First-principles data

Within mBEEF, Al incorporated on the Ga sublattice (Al_{Ga}) in Hf-Mn-Ga compound Hf2Mn3Ga (P6_3/mmc) (1 in 6) (remark: doubtful: it includes the strain energy of another functional's geometry) is found to have a substitution energy of 0.2 eV. Within MACE-MPA-0 (machine-learned potential), Ge incorporated on the P sublattice (Ge_{P}) (next to 4 Ga) in In2Ga4P5As (R3) (1 in 10) is found to have a substitution energy of 0.7 eV. Sn incorporated on the Mn sublattice (Sn_{Mn}) in L12 Mn3Ge (1 in 24) was studied in r2SCAN+rVV10, where its substitution energy equals 1.0 eV. Ge substituting for Si in MgRuRhSi (F-43m) (1 in 8) was studied in r2SCAN meta-GGA, where its substitution energy equals 0.8 eV. Within PET-MAD-S 1.6 (machine-learned potential), Pb substituting for Cu in Cu2ZnGeTe4 (I-42m) (1 in 8) is found to have a substitution energy of 1.0 eV. Within r2SCAN+SOC, Ge incorporated on the Sb sublattice (Ge_{Sb}) (site 2 of 3) in In2Al2PSb3 (P1) (1 in 12) (remark: doubtful: it includes the strain energy of another functional's geometry) is found to have a substitution energy of 0.9 eV. S incorporated on the At sublattice (S_{At}) (site 1 of 2) in LaFAt2 (R3m) (1 in 14) was studied in HSE06+D3(BJ) (remark: doubtful: it includes the strain energy of another functional's geometry), where its substitution energy equals 1.8 eV. Within TPSS, Ir incorporated on the Mg sublattice (Ir_{Mg}) in NaCl-type magnesium selenide (1 in 16) (remark: doubtful: it includes the strain energy of another functional's geometry) is found to have a substitution energy of 4.7 eV.